vacuum-separated HfO$_2$ (101) slab containing 6 cation planes and constructed from the tetragonal structure (space group P42/nmc), orientation indexed to a 3.6 × 3.6 × 5.2 Å cell, each surface covered with 2 H$_2$O, 2 substitutional La at Hf sites with 1 vacant O site in each 45 Å² lateral cell, dopants in the middle of the slab
functional: LDA on r2SCAN+rVV10 geometries
remark: not checked against measurements; the doped film is only metastable
solution energy (taking up hexagonal La2O3 and giving off monoclinic HfO2): -0.168 eV per La

vacuum-separated Hf$_{0.5}$Zr$_{0.5}$O$_2$ (001) slab containing 6 cation planes and constructed from the non-centrosymmetric orthorhombic structure (space group Pca2_1), polar axis c, Hf and Zr in alternate planes, 1×2 cell, with 2 × (OH⁻ added on the positive face and H⁺ added on the negative face), doped with 1 La for Hf and 1 F for O per 53 Å² cell, dopants in the outermost cation layer at the polarization's negative face
functional: one-shot HSE06 on r2SCAN+rVV10 orbitals and geometries
remark: not checked against measurements
solution energy (taking up hexagonal La2O3 and HF and giving off monoclinic HfO2 and H2O): -2.687 eV per La

vacuum-separated ZrO$_2$ (001) slab containing 6 cation planes and constructed from the antipolar orthorhombic structure (space group Pbca), indices referred to a 10.1 × 5.3 × 5.1 Å cell, clean surfaces, 2 La substituting for Zr and 1 O vacancy per 53 Å² surface cell, dopants in the top cation layer
functional: PBEsol on r2SCAN+rVV10 geometries
remark: not checked against measurements
solution energy (taking up hexagonal La2O3 and giving off monoclinic ZrO2): -0.744 eV per La
change on doping in the vacuum-level step (face near the dopants minus far face): -1.17 eV